DFT results

r²SCAN predicts that MnNiSi in P-62m has a volumetric mass density of 6.49 g/cm^3, an energy above the lowest-energy combination of other phases of 5 meV/atom, an E_coh of 4.70 eV/atom and an electronic DOS g(EF) of 0.24 per eV per atom.

In the lab, CrSe (hexagonal, P63/mmc) shows a density of 6.1 g/cm³ (298 K). r2SCAN+rVV10 predicts that CrSe in P4/nmm has a volumetric mass density of 5.06 g/cm^3, an energy above the lowest-energy combination of other phases of 194 meV/atom, an E_coh of 3.74 eV/atom and an electronic DOS g(EF) of 0.14 per eV per atom.